First-principles data

| Compound | Symmetry | Case | Functional | Result |
|---|---|---|---|---|
| FeMn₂NSn | No. 123 | Mössbauer hyperfine parameters of 119Sn | r2SCAN meta-GGA | isomer shift against CaSnO3 or SnO2 (Sn) 1.76 mm/s; quadrupole splitting (Sn) -0.48 mm/s; field gradient Vzz (Sn) 5.60 ×10²¹ V/m²; field gradient's asymmetry (Sn) 0.45 |
| Br₈I₂RbU | No. 2 | - | r2SCAN+rVV10 shifted to the HSE06 gap | refractive index at 589 nm (at 19° from a) 2.00; refractive index at 589 nm (at 47° from c) 2.06; refractive index at 589 nm (at 34° from b) 2.80 |
| N₅NpSr₅ | No. 5 | - | HSE06 hybrid DFT | calculated least direct gap 1.56 eV |
| Ba2PdAu4Ga3 | P-4m2 | - | r2SCAN meta-GGA | width of hyperbolic range 0.00 eV; mean interband ε2 from 800 to 2500 nm 36 |
| GeMnOS | No. 129 | - | r2SCAN meta-GGA | net magnetic moment 0.0 μB/atom |
| C₁₃H₁₀BrNO | No. 2 | - | r2SCAN+rVV10 | distance to the next valence band 0.01 eV |
| F₄O₂PuTl₂ | No. 12 | - | r2SCAN meta-GGA | electron density of states mass 18 m_e; effective density of conduction states at 300 K 2e+21 per cm³; distance to the next conduction band of its spin 0.26 eV; distance to the conduction bottom of the other spin 0.35 eV; hole density of states mass 20 m_e; effective density of valence states at 300 K 2.2e+21 per cm³ |
| CuFeO₈P₂Rb | No. 14 | - | r2SCAN+U | formation energy -2.2 eV/atom |